baryte (barium sulphate), neutral S vacancy defect, 48-atom simulation cell
functional: evGW0@r²SCAN
calculated energy gap between occupied and unoccupied states: 5.117 eV

beta-divanadium pentoxide, Ni replacing vanadium (4-fold site), site fraction 1/8
functional: LDA+U
calculated energy gap between occupied and unoccupied states: 0.281 eV

WMo3S6Te2 (space group P-6m2), Nb substituting for Mo (next to 6 S), 1 in 9
functional: GGA-PBEsol
calculated energy gap between occupied and unoccupied states: 0.000 eV

InGa6Sb7 (space group P1), neutral Sb vacancy (site 4 of 4), 28-atom cell
functional: DFT-LDA
calculated energy gap between occupied and unoccupied states: 0.000 eV